Simulation summary

a-InGaZnO4 cooled at a rate of 3 × 10¹² K/s, O atom (of a hydroxyl; neighbours In at 2.11 Å (which has 6 O), In at 2.14 Å (6 O); H at 0.980 Å; 0.98 Å from the defect) at interstitial H (charge +1; as a hydroxyl; nearest metals In at 2.6 Å, Zn at 2.6 Å, In at 2.6 Å, Ga at 2.7 Å and Zn at 2.9 Å)
functional: r2SCAN with half a core hole
remark: such values missed their lab check; a learned potential made the glass; includes a lasting rearrangement of the glass
O K-edge XAS onset shift vs. the same atom in the defect-free structure: 1.80 eV
shift in the center of gravity of the O K-edge absorption relative to the same atom without the defect: 1.46 eV